Calculated properties

Zr on Al's site near the interface of amorphous ZrO2 on amorphous Al2O3, 1.0 Å into the amorphous Al2O3 from interface 1, at a site bonded to 5 O
functional: HSE06
remark: one site in one model; a metastable level; the glass itself may hold the carrier; not converged with the cell's size; this method missed its lab check
transition level above valence band of amorphous ZrO2 (0/-1): 4.45 eV
transition level below conduction band of amorphous ZrO2 (0/-1): 0.61 eV
transition level above valence band of amorphous Al2O3 (0/-1): 4.47 eV
transition level below conduction band of amorphous Al2O3 (0/-1): 0.97 eV